reaction Co(tmeda)Cl2(g) + CH3CH(CH3)OH(g) → Co(s) + tmeda(g) + CH3C(CH3)O(g) + 2 HCl(g), tmeda: tetramethylethylenediamine by RPBE//rev-vdW-DF2 (remark: this method missed its lab check, putting depositions too far uphill) → reaction energy from total electronic energies 1.08 eV, free energy change of the reaction at 200 °C, 1 bar of each gas -0.64 eV, free energy change of the reaction at 300 °C, 1 bar of each gas -0.93 eV, free energy change of the reaction at 400 °C, 1 bar of each gas -1.22 eV
reaction Ru(tmm)(CO)3(g) + Al(C2H5)3(g) → RuAl(s) + 5/2 CH3CCH(g) + 5/4 C2H4(g) + 3 CO(g) + 3 H2(g), tmm: trimethylenemethane by RPBE//rev-vdW-DF2 (remark: this method missed its lab check, putting depositions too far uphill) → reaction energy from total electronic energies 6.58 eV, free energy change of the reaction at 200 °C, 1 bar of each gas 0.47 eV, free energy change of the reaction at 300 °C, 1 bar of each gas -0.61 eV, free energy change of the reaction at 400 °C, 1 bar of each gas -1.68 eV
the reaction Ru(Me-amd)2(CO)2(g) + 1/2 O2(g) → Ru(s) + 2 CH3NC(CH3)NCH2(g) + 2 CO(g) + H2O(g), Me-amd: N,N'-dimethylacetamidinate by optB88-vdW//rev-vdW-DF2 (remark: this method missed its lab check, putting depositions too far uphill) → reaction energy from total electronic energies 2.25 eV, free energy change of the reaction at 200 °C, 1 bar of each gas -0.58 eV, free energy change of the reaction at 300 °C, 1 bar of each gas -1.11 eV, free energy change of the reaction at 400 °C, 1 bar of each gas -1.63 eV
reaction Ni(Me-amd)2(g) + 8 O3(g) → Ni(s) + 4 CO2(g) + 4 HCN(g) + 7 H2(g) + 8 O2(g), Me-amd: N,N'-dimethylacetamidinate by optB88-vdW//rev-vdW-DF2 (remark: this method missed its lab check, putting depositions too far uphill) → reaction energy from total electronic energies -20.33 eV, free energy change of the reaction at 200 °C, 1 bar of each gas -30.93 eV, free energy change of the reaction at 300 °C, 1 bar of each gas -32.82 eV, free energy change of the reaction at 400 °C, 1 bar of each gas -34.71 eV
the reaction 5 TiCpCl3(g) + 24 SiH2Cl2(g) → Ti5Si3(s) + 5 CpH(g) + 21 SiHCl3(g) + 11 H2(g) by optB88-vdW//rev-vdW-DF2 (remark: this method missed its lab check, putting depositions too far uphill) → reaction energy from total electronic energies 6.16 eV, free energy change of the reaction at 200 °C, 1 bar of each gas 2.45 eV, free energy change of the reaction at 300 °C, 1 bar of each gas 1.76 eV, free energy change of the reaction at 400 °C, 1 bar of each gas 1.06 eV
reaction Ni(tmeda)Cl2(g) + 8/3 SiH3N(CH3)2(g) → NiSi2(s) + tmeda(g) + 2/3 SiHCl3(g) + 8/3 HN(CH3)2(g) + 7/3 H2(g), tmeda: tetramethylethylenediamine by rev-vdW-DF2 (remark: this method missed its lab check, putting depositions too far uphill) → reaction energy from total electronic energies -1.68 eV, free energy change of the reaction at 200 °C, 1 bar of each gas -3.50 eV, free energy change of the reaction at 300 °C, 1 bar of each gas -3.87 eV, free energy change of the reaction at 400 °C, 1 bar of each gas -4.24 eV
reaction MoO2I2(g) + 2 N2H4(g) → Mo(s) + 2 H2(g) + I2(g) + 2 N2(g) + 2 H2O(g) by rev-vdW-DF2 (remark: this method missed its lab check, putting depositions too far uphill) → reaction energy from total electronic energies 0.17 eV, free energy change of the reaction at 200 °C, 1 bar of each gas -2.88 eV, free energy change of the reaction at 300 °C, 1 bar of each gas -3.39 eV, free energy change of the reaction at 400 °C, 1 bar of each gas -3.91 eV
reaction Ir(CH2CHCHCH2)Cp(g) + 2/11 (CH3)3CNH2(g) → Ir(s) + CpH(g) + 25/22 CH2CHCHCH2(g) + 2/11 HCN(g) by r²SCAN+rVV10//rev-vdW-DF2 (remark: this method missed its lab check, putting depositions too far uphill) → reaction energy from total electronic energies 0.31 eV, free energy change of the reaction at 200 °C, 1 bar of each gas -0.79 eV, free energy change of the reaction at 300 °C, 1 bar of each gas -1.00 eV, free energy change of the reaction at 400 °C, 1 bar of each gas -1.21 eV
reaction Ta((CH3)3CN)(N(CH3)2)3(g) + 3 [Al(CH3)2Cl]2(g) → Al3Ta(s) + 3 Al(CH3)Cl2(g) + CH3C(CH2)CH3(g) + 3 CH3NCH2(g) + 5/4 C2H4(g) + HCN(g) + 3/2 H2(g) + 11/2 CH4(g) by RPBE//rev-vdW-DF2 (remark: this method missed its lab check, putting depositions too far uphill) → reaction energy from total electronic energies 5.74 eV, free energy change of the reaction at 200 °C, 1 bar of each gas -3.02 eV, free energy change of the reaction at 300 °C, 1 bar of each gas -4.66 eV, free energy change of the reaction at 400 °C, 1 bar of each gas -6.27 eV
the reaction Pt(CH3)2(CO)2(g) + 5/2 O2(g) → Pt(s) + 2 CO2(g) + 2 CO(g) + 2 H2(g) + H2O(g) by r²SCAN+rVV10//rev-vdW-DF2 (remark: this method missed its lab check, putting depositions too far uphill) → reaction energy from total electronic energies -8.63 eV, free energy change of the reaction at 200 °C, 1 bar of each gas -10.89 eV, free energy change of the reaction at 300 °C, 1 bar of each gas -11.29 eV, free energy change of the reaction at 400 °C, 1 bar of each gas -11.69 eV
the reaction 3 AlH3(N(CH3)3)(g) + WF6(g) → W(s) + 3 AlHF2(g) + 3 N(CH3)3(g) + 3 H2(g) by RPBE//rev-vdW-DF2 (remark: this method missed its lab check, putting depositions too far uphill) → reaction energy from total electronic energies -4.38 eV, free energy change of the reaction at 200 °C, 1 bar of each gas -8.06 eV, free energy change of the reaction at 300 °C, 1 bar of each gas -8.76 eV, free energy change of the reaction at 400 °C, 1 bar of each gas -9.46 eV
reaction Ni(dmap)2(g) + AlH3(N(CH3)3)(g) → NiAl(s) + 2 CH3N(CH3)CH2C(CH3)O(g) + N(CH3)3(g) + 5/2 H2(g), dmap: 1-dimethylamino-2-propoxide by RPBE//rev-vdW-DF2 (remark: this method missed its lab check, putting depositions too far uphill) → reaction energy from total electronic energies -1.31 eV, free energy change of the reaction at 200 °C, 1 bar of each gas -4.44 eV, free energy change of the reaction at 300 °C, 1 bar of each gas -5.01 eV, free energy change of the reaction at 400 °C, 1 bar of each gas -5.59 eV
the reaction TaH3Cp2(g) + 3 SiH2Cl2(g) → TaSi2(s) + SiCl2(g) + 5 C2H2(g) + 5/2 H2(g) + 4 HCl(g) by RPBE//rev-vdW-DF2 (remark: this method missed its lab check, putting depositions too far uphill) → reaction energy from total electronic energies 13.20 eV, free energy change of the reaction at 200 °C, 1 bar of each gas 6.55 eV, free energy change of the reaction at 300 °C, 1 bar of each gas 5.31 eV, free energy change of the reaction at 400 °C, 1 bar of each gas 4.05 eV
the reaction Ti(N(CH3)2)2Cl2(g) + (CH3)3CNH2(g) → TiN(s) + 1/2 CH3CH(CH3)CH3(g) + 1/2 CH3C(CH2)CH3(g) + HN(CH3)2(g) + CH3NCH2(g) + 2 HCl(g) by optB88-vdW//rev-vdW-DF2 (remark: this method missed its lab check, putting depositions too far uphill) → reaction energy from total electronic energies 2.08 eV, free energy change of the reaction at 200 °C, 1 bar of each gas -0.19 eV, free energy change of the reaction at 300 °C, 1 bar of each gas -0.58 eV, free energy change of the reaction at 400 °C, 1 bar of each gas -0.98 eV
the reaction MoCl4(g) + 3 SiH3CH3(g) → MoSi2(s) + SiCl4(g) + 3 H2(g) + 3 CH4(g) by r²SCAN+rVV10//rev-vdW-DF2 (remark: this method missed its lab check, putting depositions too far uphill) → reaction energy from total electronic energies -5.11 eV, free energy change of the reaction at 200 °C, 1 bar of each gas -6.11 eV, free energy change of the reaction at 300 °C, 1 bar of each gas -6.33 eV, free energy change of the reaction at 400 °C, 1 bar of each gas -6.54 eV
reaction 13/5 Ti5Si3(s) + SiCl4(g) → 11/5 Ti5Si4(s) + 2 TiCl2(s) by rev-vdW-DF2 (remark: not checked against measurements) → reaction energy from total electronic energies -3.68 eV, free energy change of the reaction at 200 °C, 1 bar of each gas -2.50 eV, free energy change of the reaction at 300 °C, 1 bar of each gas -2.27 eV, free energy change of the reaction at 400 °C, 1 bar of each gas -2.05 eV
5 Ti(N(CH₃)₂)4 + 2 Si₂Cl₆ → Ti₅Si₄ + 20 CH₃NCH₂ + 4 H₂ + 12 HCl (Ti₅Si₄ solid, all other species gaseous) by optB88-vdW//rev-vdW-DF2 (remark: this method missed its lab check, putting depositions too far uphill) → reaction energy from total electronic energies 36.14 eV, free energy change of the reaction at 200 °C, 1 bar of each gas 13.00 eV, free energy change of the reaction at 300 °C, 1 bar of each gas 8.88 eV, free energy change of the reaction at 400 °C, 1 bar of each gas 4.76 eV
net deposition reaction ZrBr₄ (g) + 7 Al(CH₃)₃ (g) -> ZrAl₃ (s) + 4 Al(CH₃)₂Br (g) + 13 CH₃ (g) by rev-vdW-DF2 (remark: this method missed its lab check, putting depositions too far uphill) → reaction energy from total electronic energies 22.09 eV, free energy change of the reaction at 200 °C, 1 bar of each gas 15.34 eV, free energy change of the reaction at 300 °C, 1 bar of each gas 14.15 eV, free energy change of the reaction at 400 °C, 1 bar of each gas 12.98 eV
process that consumes TiF₄(g) and 3 Si₂H₆(g) to deposit TiSi₂(s) and evolve SiF₄(g), 3 H₂(g) and 3 SiH₄(g) by r²SCAN+rVV10//rev-vdW-DF2 (remark: this method missed its lab check, putting depositions too far uphill) → reaction energy from total electronic energies -2.00 eV, free energy change of the reaction at 200 °C, 1 bar of each gas -3.27 eV, free energy change of the reaction at 300 °C, 1 bar of each gas -3.51 eV, free energy change of the reaction at 400 °C, 1 bar of each gas -3.74 eV
reaction 1/2 [RhCl(PF3)2]2(g) + 1/4 CH3OH(g) → Rh(s) + 2 PF3(g) + 1/4 CO(g) + HCl(g) by r²SCAN+rVV10//rev-vdW-DF2 (remark: this method missed its lab check, putting depositions too far uphill) → reaction energy from total electronic energies 2.07 eV, free energy change of the reaction at 200 °C, 1 bar of each gas -0.03 eV, free energy change of the reaction at 300 °C, 1 bar of each gas -0.41 eV, free energy change of the reaction at 400 °C, 1 bar of each gas -0.79 eV
the reaction 1/11 Mo5Si3(s) + MoI4(g) → 16/11 MoI2(s) + 3/11 SiI4(g) by optB88-vdW//rev-vdW-DF2 (remark: this method missed its lab check, putting depositions too far uphill) → reaction energy from total electronic energies -2.21 eV, free energy change of the reaction at 200 °C, 1 bar of each gas -1.30 eV, free energy change of the reaction at 300 °C, 1 bar of each gas -1.12 eV, free energy change of the reaction at 400 °C, 1 bar of each gas -0.95 eV
the reaction Cu(hfac)(vtms)(g) + [Al(N(CH3)2)3]2(g) → CuAl(s) + Al(N(CH3)2)2(hfac)(g) + vtms(g) + 2 HN(CH3)2(g) + 2 CH3NCH2(g), hfac: hexafluoroacetylacetonate, vtms: vinyltrimethylsilane, SiC5H12 by r²SCAN+rVV10//rev-vdW-DF2 (remark: this method missed its lab check, putting depositions too far uphill) → reaction energy from total electronic energies 3.27 eV, free energy change of the reaction at 200 °C, 1 bar of each gas -0.36 eV, free energy change of the reaction at 300 °C, 1 bar of each gas -1.06 eV, free energy change of the reaction at 400 °C, 1 bar of each gas -1.75 eV
the reaction 5 MoH2Cp2(g) + 3/2 Si2H6(g) → Mo5Si3(s) + 10 CpH(g) + 9/2 H2(g) by r²SCAN+rVV10//rev-vdW-DF2 (remark: this method missed its lab check, putting depositions too far uphill) → reaction energy from total electronic energies -2.27 eV, free energy change of the reaction at 200 °C, 1 bar of each gas -7.73 eV, free energy change of the reaction at 300 °C, 1 bar of each gas -8.91 eV, free energy change of the reaction at 400 °C, 1 bar of each gas -10.06 eV
the reaction Co(CO)4(g) + 2 SiH3CH3(g) → CoSi2(s) + 4 CO(g) + 2 H2(g) + 2 CH4(g) by rev-vdW-DF2 (remark: this method missed its lab check, putting depositions too far uphill) → reaction energy from total electronic energies 0.08 eV, free energy change of the reaction at 200 °C, 1 bar of each gas -2.82 eV, free energy change of the reaction at 300 °C, 1 bar of each gas -3.39 eV, free energy change of the reaction at 400 °C, 1 bar of each gas -3.95 eV
reaction Sc(MeCp)3(g) + Si2Cl6(g) → ScSi(s) + 1/2 MeCpH(g) + 5/2 cyclo[C(CH2)CHCHCHCH](g) + SiCl4(g) + 2 HCl(g), MeCpH: 1-methylcyclopentadiene by RPBE//rev-vdW-DF2 (remark: this method missed its lab check, putting depositions too far uphill) → reaction energy from total electronic energies 5.07 eV, free energy change of the reaction at 200 °C, 1 bar of each gas 1.87 eV, free energy change of the reaction at 300 °C, 1 bar of each gas 1.29 eV, free energy change of the reaction at 400 °C, 1 bar of each gas 0.72 eV
reaction ZrI₄(g) + 8 SiH₃Cl(g) → ZrSi₂(s) + 4 SiCl₂(g) + 2 SiI₂(g) + 12 H₂(g) by rev-vdW-DF2 (remark: this method missed its lab check, putting depositions too far uphill) → reaction energy from total electronic energies 7.71 eV, free energy change of the reaction at 200 °C, 1 bar of each gas 1.85 eV, free energy change of the reaction at 300 °C, 1 bar of each gas 0.77 eV, free energy change of the reaction at 400 °C, 1 bar of each gas -0.33 eV
reaction 2 Hf(N(CH3)2)4(g) + SiHCl3(g) → Hf2Si(s) + 8 CH3NCH2(g) + 3 H2(g) + 3 HCl(g) by r²SCAN+rVV10//rev-vdW-DF2 (remark: this method missed its lab check, putting depositions too far uphill) → reaction energy from total electronic energies 14.63 eV, free energy change of the reaction at 200 °C, 1 bar of each gas 5.95 eV, free energy change of the reaction at 300 °C, 1 bar of each gas 4.42 eV, free energy change of the reaction at 400 °C, 1 bar of each gas 2.89 eV
reaction MoO2Cl2(g) + 5 N2H4(g) → MoN(s) + 7 H2(g) + 9/2 N2(g) + 2 HCl(g) + 2 H2O(g) by rev-vdW-DF2 (remark: this method missed its lab check, putting depositions too far uphill) → reaction energy from total electronic energies -1.69 eV, free energy change of the reaction at 200 °C, 1 bar of each gas -9.39 eV, free energy change of the reaction at 300 °C, 1 bar of each gas -10.57 eV, free energy change of the reaction at 400 °C, 1 bar of each gas -11.77 eV
reaction Sc(Me-amd)Cp2(g) + Al(N(CH3)2)3(g) → ScAl(s) + 15/2 C2H2(g) + 5 HCN(g) + 17/2 H2(g), Me-amd: N,N'-dimethylacetamidinate by RPBE//rev-vdW-DF2 (remark: this method missed its lab check, putting depositions too far uphill) → reaction energy from total electronic energies 27.62 eV, free energy change of the reaction at 200 °C, 1 bar of each gas 11.44 eV, free energy change of the reaction at 300 °C, 1 bar of each gas 8.66 eV, free energy change of the reaction at 400 °C, 1 bar of each gas 5.85 eV
reaction 9 Cu(dmap)2(g) + 15 [AlH(CH3)2]2(g) → Cu9Al4(s) + 18 Al(dmap)(CH3)2(g) + 8 Al(CH3)3(g) + 15 H2(g), dmap: 1-dimethylamino-2-propoxide by optB88-vdW//rev-vdW-DF2 (remark: this method missed its lab check, putting depositions too far uphill) → reaction energy from total electronic energies -35.15 eV, free energy change of the reaction at 200 °C, 1 bar of each gas -45.58 eV, free energy change of the reaction at 300 °C, 1 bar of each gas -47.62 eV, free energy change of the reaction at 400 °C, 1 bar of each gas -49.68 eV
reaction Cu(hfac)(vtms)(g) + 1/2 CH3CH2OH(g) → Cu(s) + Hhfac(g) + vtms(g) + 1/2 CH3CHO(g), Hhfac: hexafluoroacetylacetone (enol), hfac: hexafluoroacetylacetonate, vtms: vinyltrimethylsilane, SiC5H12 by r²SCAN+rVV10//rev-vdW-DF2 (remark: this method missed its lab check, putting depositions too far uphill) → reaction energy from total electronic energies 0.52 eV, free energy change of the reaction at 200 °C, 1 bar of each gas -0.45 eV, free energy change of the reaction at 300 °C, 1 bar of each gas -0.63 eV, free energy change of the reaction at 400 °C, 1 bar of each gas -0.81 eV
reaction 5 Ta(CH3)3Cl2(g) + 7/2 H2(g) + 6 NH3(g) → Ta5N6(s) + 15 CH4(g) + 10 HCl(g) by RPBE//rev-vdW-DF2 (remark: this method missed its lab check, putting depositions too far uphill) → reaction energy from total electronic energies -10.71 eV, free energy change of the reaction at 200 °C, 1 bar of each gas -15.75 eV, free energy change of the reaction at 300 °C, 1 bar of each gas -16.67 eV, free energy change of the reaction at 400 °C, 1 bar of each gas -17.55 eV